Calculated properties

Formula; System; Method; Remark; Result
dimerized Ge(100)-(2×1) with one OH at the same end of every dimer in the row and one H at the opposite end; etch step (*Ge)2(*GeH)Ge(OH) + HCl(g) → (*Ge)2(*GeH)GeCl + H2O(g) (HCl replacing OH), at the Ge that starts bonded to O at 1.80, Ge at 2.44, Ge at 2.45 and Ge at 2.52 Å, whose 1.80 Å bond breaks, 1.28 nm² cell; r2SCAN+rVV10; the saddle covers only a later part of the step; "Ge-Cl distance at the transition state (a bond that the reaction forms) 2.41 Å; O-H distance at the transition state (a bond that the reaction forms) 0.97 Å; chlorine–hydrogen separation in the transition state for the bond that breaks 2.35 Å; germanium–oxygen separation in the transition state for the bond that breaks 2.32 Å"
Si(100)-(2×1) passivated with one Cl per dimer atom (two per dimer); "etch step (*Ge)SiCl3 → *GeCl + SiCl2(g) (SiCl2 leaving; once the site has reacted with 2 Cl2; Ge in place of two of the site's Si neighbours), 1.18 nm² cell"; r2SCAN+rVV10; includes the strain of a crowded layer; "germanium-chlorine distance in the transition-state geometry, for the bond that forms 2.42 Å; silicon-chlorine distance in the transition-state geometry, for the bond that breaks 3.10 Å; silicon-germanium distance in the transition-state geometry, for the bond that breaks 2.89 Å; lower bound on the magnitude of the transition-state imaginary frequency 63 cm⁻¹"